DFT results

Na3BS3 [C2/c]
functional: r2SCAN+D3(BJ)
formation energy from the elements: -1.2 eV atom⁻¹

Pt$_{6}$TaGeSi [P-6, no. 174]
functional: r²SCAN
N(E) within ~0.4 eV of E$_{F}$: 0.335 states/eV per atom

CsSrCl$_{3}$ (cesium strontium chloride) [Cmcm, no. 63], (110) slab, 4.1 Å film
functional: GGA-PBEsol
surface energy per unit area: 0.3 J/m2

Cu-Zn compound CuZn [R-3m, no. 166], neutral point defect V$_{Cu}$, 32-atom cell, Cu-rich
functional: PET-MAD-S 1.6 (machine-learned potential)
formation enthalpy: 0.9 eV

sulvanite-type Cu3TaS4 [P-43m], Co substituting for Cu, 1 in 12
functional: GGA-PBEsol
substitutional energy: 0.7 eV

Nb$_{2}$AsP [Imm2, no. 44], (010) slab, 11.9 Å film
functional: GGA-PBEsol
surface energy per unit area: 2.8 J/m2

PtS$_{2}$ (platinum sulfide) [P-3m1, no. 164], 2D form, 2 layers
functional: PBE+D3(BJ)
ionization potential: 5.5 eV

CuZnS$_{2}$ (copper zinc sulfide) [P-4m2, no. 115], neutral point defect Zn$_{Cu}$, 32-atom cell, from the pure elements
functional: PET-OMAD-S (machine-learned potential)
formation enthalpy: -1.2 eV

GeSb$_{2}$Te$_{4}$ [R-3m, no. 166], (10-11) slab, 3.7 Å film
functional: GGA-PBE
N(E) within ~0.2 eV of E$_{F}$: 0.523 states/eV per atom

SnP$_{2}$O$_{7}$ [P-1, no. 2]
functional: GGA-PBE
a: 5.161 Å
b: 6.879 Å
c: 8.572 Å

NbReS$_{4}$ (niobium rhenium sulfide), point defect Ta$_{Nb}$ in a sheet, 25% Ta
functional: SCAN
EA: 4.5 eV

Ti-Nb-Al compound Ti$_{4}$Nb$_{3}$Al$_{9}$ [P4/mmm, no. 123], neutral point defect Nb$_{Al}$ (next to 8 Al and 4 Ti), 32-atom cell
functional: r²SCAN
N(E) within ~0.4 eV of E$_{F}$: 0.566 states/eV per atom

rhombohedral Bi [R-3m]
functional: GGA-PBE
a: 4.583 Å
c: 12.10 Å
calculated density: 9.462 g/cc
average nearest-neighbor distance: 3.106 Å
minimum atomic pair distance r$_{min}$: 3.106 Å
measured: a = 4.55, c = 11.862 Å (α, rhombohedral, hexagonal axes), density = 9.8 g/cm³ (A7, 293 K)

HfZrS2Se2 [C2/m], sheet, 1 layer
functional: PBE+D3(BJ)
average nearest-neighbor distance: 2.595 Å
z$_{max}$ − z$_{min}$ of the atomic positions: 3.264 Å
a: 3.684 Å
b: 6.373 Å

Zr-Ga compound ZrGa$_{3}$ [I4/mmm, no. 139], (100) slab, 3.9 Å film
functional: LDA
vacuum work function: 3.9 eV

Cs2SnI6 [Fm-3m], (111) surface, 20.9 Å film
functional: GGA-PBE
surface energy per unit area: 0.0 J/m2